First-principles data

compound & space group & theory & remark & heat of formation [eV per atom] \\
\hline
bismuth antimonate & #36 & MACE-MPA-0+D3(BJ) (machine-learned potential) & - & -1.62 \\
ordered Ge0.75Sn0.25Se0.5Te0.5 & #123 & AM05 & doubtful: it includes the strain energy of another functional's geometry & -0.17 \\
Na2Bi2O2SSe & #99 & r2SCAN+D3(BJ) & - & -1.11 \\
HfNbLiCuSn4 & #25 & r2SCAN-L & doubtful: it includes the strain energy of another functional's geometry & -0.12 \\